Relaxed structures from a DFT study of atomic C adsorbed on Al-terminated γ-TiAl(110) precovered with 15.3 Al per nm²

They can include metastable forms and reference structures, such as a clean host or a free molecule. Learned potentials proposed many of the starting structures, and made any amorphous part.

A slab (Al69CTi36), relaxed in rev-vdW-DF2 with the first 48 atoms held:
106
Lattice="12.1905 0 0 -4.0635 11.2331 0 0 0 25" pbc="T T F"
Al 0 1.404 6
Al 4.064 1.404 6
Al 8.127 1.404 6
Al 0 4.212 6
Al 4.064 4.212 6
Al 8.127 4.212 6
Al 0 7.021 6
Al 4.064 7.021 6
Al 8.127 7.021 6
Al 0 9.829 6
Al 4.064 9.829 6
Al 8.127 9.829 6
Ti 2.032 0 7.404
Ti 6.095 0 7.404
Ti 10.159 0 7.404
Ti 2.032 2.808 7.404
Ti 6.095 2.808 7.404
Ti 10.159 2.808 7.404
Ti -2.032 5.617 7.404
Ti 2.032 5.617 7.404
Ti 6.095 5.617 7.404
Ti -2.032 8.425 7.404
Ti 2.032 8.425 7.404
Ti 6.095 8.425 7.404
Al 0 1.404 8.808
Al 4.064 1.404 8.808
Al 8.127 1.404 8.808
Al 0 4.212 8.808
Al 4.064 4.212 8.808
Al 8.127 4.212 8.808
Al 0 7.021 8.808
Al 4.064 7.021 8.808
Al 8.127 7.021 8.808
Al 0 9.829 8.808
Al 4.064 9.829 8.808
Al 8.127 9.829 8.808
Ti 2.032 0 10.212
Ti 6.095 0 10.212
Ti 10.159 0 10.212
Ti 2.032 2.808 10.212
Ti 6.095 2.808 10.212
Ti 10.159 2.808 10.212
Ti -2.032 5.617 10.212
Ti 2.032 5.617 10.212
Ti 6.095 5.617 10.212
Ti -2.032 8.425 10.212
Ti 2.032 8.425 10.212
Ti 6.095 8.425 10.212
Al -0.005 1.409 11.611
Al 4.075 1.401 11.617
Al 8.129 1.405 11.622
Al -0.005 4.214 11.61
Al 4.065 4.21 11.613
Al 8.131 4.215 11.621
Al -0.002 7.024 11.61
Al 4.061 7.012 11.619
Al 8.118 7.028 11.602
Al 0.008 9.834 11.62
Al 4.062 9.819 11.62
Al 8.123 9.835 11.617
Ti 2.042 0.011 12.989
Ti 10.134 0.015 13.012
Ti 2.031 2.812 12.984
Ti 6.117 2.808 13.008
Ti 10.149 2.825 13.024
Ti 2.008 5.617 13.015
Ti 6.113 5.603 13.004
Ti -2.036 5.656 13.025
Ti -2.03 8.42 13.045
Ti 2.007 8.401 13.002
Ti 6.112 8.417 13.004
Ti 2.071 11.225 13.031
Al 0.005 1.415 14.363
Al 4.082 1.41 14.38
Al 8.134 1.394 14.449
Al 0.027 4.192 14.396
Al 4.066 4.198 14.387
Al 4.082 6.988 14.379
Al 8.051 7.02 14.376
Al 0.039 9.849 14.426
Al 4.092 9.773 14.393
Al 8.087 9.883 14.384
Al 8.125 4.184 14.468
Al 0.019 7.003 14.469
C -2.111 7.032 14.707
Al 2.06 0.045 15.771
Al 6.068 2.736 15.837
Al 10.197 2.718 15.832
Al 2.058 2.819 15.818
Al 6.091 5.529 15.839
Al 2.054 8.353 15.802
Al 10.187 5.425 15.934
Al 2.077 5.565 15.861
Al 6.171 8.324 15.879
Al 2.116 11.2 15.907
Al 6.063 11.201 15.87
Al -1.993 8.502 16.073
Al 4.107 9.598 17.246
Al 8.15 9.925 17.246
Al 0.009 1.423 17.254
Al 4.072 1.359 17.29
Al 0.075 4.229 17.307
Al 4.087 4.154 17.311
Al 4.117 6.906 17.307
Al 0.119 9.775 17.349
Al 0.185 7 17.397

A slab (Al69CTi36), relaxed in rev-vdW-DF2 with the first 48 atoms held:
106
Lattice="12.1905 0 0 -4.0635 11.2331 0 0 0 25" pbc="T T F"
Al 0 1.404 6
Al 4.064 1.404 6
Al 8.127 1.404 6
Al 0 4.212 6
Al 4.064 4.212 6
Al 8.127 4.212 6
Al 0 7.021 6
Al 4.064 7.021 6
Al 8.127 7.021 6
Al 0 9.829 6
Al 4.064 9.829 6
Al 8.127 9.829 6
Ti 2.032 0 7.404
Ti 6.095 0 7.404
Ti 10.159 0 7.404
Ti 2.032 2.808 7.404
Ti 6.095 2.808 7.404
Ti 10.159 2.808 7.404
Ti -2.032 5.617 7.404
Ti 2.032 5.617 7.404
Ti 6.095 5.617 7.404
Ti -2.032 8.425 7.404
Ti 2.032 8.425 7.404
Ti 6.095 8.425 7.404
Al 0 1.404 8.808
Al 4.064 1.404 8.808
Al 8.127 1.404 8.808
Al 0 4.212 8.808
Al 4.064 4.212 8.808
Al 8.127 4.212 8.808
Al 0 7.021 8.808
Al 4.064 7.021 8.808
Al 8.127 7.021 8.808
Al 0 9.829 8.808
Al 4.064 9.829 8.808
Al 8.127 9.829 8.808
Ti 2.032 0 10.212
Ti 6.095 0 10.212
Ti 10.159 0 10.212
Ti 2.032 2.808 10.212
Ti 6.095 2.808 10.212
Ti 10.159 2.808 10.212
Ti -2.032 5.617 10.212
Ti 2.032 5.617 10.212
Ti 6.095 5.617 10.212
Ti -2.032 8.425 10.212
Ti 2.032 8.425 10.212
Ti 6.095 8.425 10.212
Al -0.003 1.405 11.62
Al 4.069 1.405 11.615
Al 8.126 1.393 11.624
Al -0.005 4.213 11.613
Al 4.069 4.212 11.613
Al 8.127 4.213 11.615
Al -0.006 7.02 11.615
Al 4.067 7.019 11.62
Al 8.128 7.032 11.624
Al 0 9.829 11.622
Al 4.06 9.82 11.618
Al 8.13 9.838 11.618
Ti 2.054 0.013 12.998
Ti 2.03 2.814 12.986
Ti 6.114 2.793 13.003
Ti 10.141 2.822 12.986
Ti 2.034 5.611 12.986
Ti 6.114 5.603 12.986
Ti 10.14 5.632 13.003
Ti -2.042 8.44 13.023
Ti 2.01 8.412 12.998
Ti 6.115 8.428 13.024
Ti 2.042 11.218 13.023
Ti 6.075 11.23 13.024
Al -0.015 1.415 14.393
Al 4.08 1.408 14.401
Al -0.012 4.22 14.382
Al 4.076 4.205 14.382
Al -0.016 7.017 14.401
Al 4.078 7.01 14.394
Al 0 9.829 14.439
Al 4.049 9.794 14.355
Al 8.142 9.864 14.355
Al 8.127 1.401 14.456
Al 8.127 4.213 14.456
Al 8.127 7.024 14.456
Al 2.027 0.055 15.836
Al 10.119 0.121 15.814
Al 2.049 2.826 15.809
Al 6.085 2.753 15.838
Al 10.174 2.871 15.832
Al 2.015 5.599 15.809
Al 6.08 5.554 15.832
Al -2.022 5.672 15.838
Al 6.135 8.304 15.815
Al 2.037 8.37 15.835
Al -2.13 8.464 15.947
Al 2.129 11.194 15.947
C 6.095 9.83 17.142
Al 4.074 1.369 17.3
Al 0.048 1.626 17.314
Al 4.058 4.111 17.297
Al 0.006 4.314 17.297
Al 4.016 6.799 17.314
Al -0.011 7.056 17.299
Al 0 9.829 17.307
Al 4.203 9.463 17.427
Al 7.987 10.195 17.427
